{"compound": "PbIn2SnO6", "space_group": "R-3", "system": "pressurized to 6 GPa", "method": "HSE06", "electron effective mass [electron masses]": 0.30}
{"compound": "TiCo7", "space_group": "P-6m2", "method": "r2SCAN", "remark": "doubtful", "density of states within about 0.2 eV of the Fermi level [states/eV per atom]": 0.907, "spin polarisation near the Fermi level [%]": -70.53, "largest spin moment on one atom [μB]": 1.852}
{"compound": "ordered Ta0.25Nb0.75As0.5P0.5", "space_group": "Cm", "method": "LDA", "remark": "doubtful: it includes the strain energy of another functional's geometry", "formation energy [eV per atom]": -0.88}
{"compound": "Ag12Al5Ga", "space_group": "P-62m", "method": "r2SCAN", "lattice constant a [Å]": 7.732, "lattice constant c [Å]": 5.734, "density [g/cm³]": 8.385, "mean distance to the nearest neighbour [Å]": 2.754}
{"compound": "Pb5HgSe6", "space_group": "C2/m", "system": "biaxial ε_∥ = +1.5%, (001) plane", "method": "HSE06", "longest distance from Pb to its first shell of neighbours [Å]": 3.245, "strain normal to the (001) plane [%]": -1.633}
{"compound": "YSc4AlN6", "space_group": "P3m1", "method": "MACE-MPA-0 (machine-learned potential)", "remark": "without LO-TO splitting", "highest zone-center phonon [cm⁻¹]": 660}
{"compound": "La2O3", "space_group": "P-3m1", "system": "with the lattice vectors of Pu2O3", "lab value": "unstrained La2O3 (P-3m1): Debye temperature 433 K", "method": "r2SCAN", "elastic constant C33 [GPa]": 179.4, "elastic constant C44 [GPa]": 94.84, "Poisson's ratio (Hill average)": 0.347, "longitudinal speed of sound in a polycrystal [km/s]": 6.036, "transverse speed of sound in a polycrystal [km/s]": 2.918, "elastic Debye temperature [K]": 399.0}
{"compound": "SnGe2SeTe2", "space_group": "Cm", "system": "+0.75% uniaxial strain along [010]", "method": "PBEsol", "energy relative to the unstrained cell [meV/atom]": 0.289, "uniaxial stress, positive in tension [GPa]": 0.506}
{"compound": "NaAlSiTe4", "space_group": "I-4", "method": "HSE06", "computed smallest direct gap [eV]": 2.722, "hole mass (harmonic mean over directions) [m_e]": 0.648}
{"compound": "Ca2LuCo7P3", "space_group": "I-4m2", "method": "MACE-MPA-0 (machine-learned potential)", "bulk modulus [GPa]": 133}
{"compound": "CsTlRuBr6", "space_group": "F-43m", "method": "r2SCAN", "density [g/cm³]": 5.254, "mean distance to the nearest neighbour [Å]": 2.766, "lattice constant a [Å]": 10.51, "mean distance from the Br site to its first shell of neighbours [Å]": 2.494}
{"compound": "Mg2SnZnO4", "space_group": "P2/m", "system": "pressurized to 4 GPa", "method": "M06-SX", "computed band gap [eV]": 1.29}